Simulation summary

r2SCAN+rVV10 gives inverse perovskite Lu₃InN a formation energy of -1.20 eV/atom.

r2SCAN meta-GGA gives NaAlSe2 (I4/mcm) a formation energy of -1.21 eV/atom.

PBEsol+SOC predicts that Sc₄RhPd₃ (P4/mmm) (remark: doubtful: it includes the strain energy of another functional's geometry) has a formation energy of -0.91 eV/atom.

r2SCAN meta-GGA predicts that Mo2SiGe (Pmmm) has a formation energy of 0.15 eV/atom.